Simulation summary

Task: estimate the PBE+D3(BJ) result for As_S in 2H-tungsten disulfide [P6₃/mmc] (+3% biaxial strain in the (0001) plane, 1/16 doping).
Answer: energy of substitution 1.97 eV